| crystal | system | theory | remark | quadrupole coupling C_Q of ¹⁷O [MHz] |
|---|---|---|---|---|
| a-InGaZnO4 | O atom (bonded to 2 In and 1 Ga; 2.87 Å from the defect) at an O vacancy holding one H (charge -1; as H on metal; the missing O was bonded to 1 In and 3 Ga; nearest metals Ga at 2.0 Å, Ga at 2.2 Å, Ga at 2.5 Å, In at 2.5 Å and In at 2.9 Å) | HSE06 on r2SCAN geometries | such values missed their lab check; a learned potential made the glass; metals trap two of the electrons, and in HSE06 such forms are almost never as stable as charge +1 | 5.88 |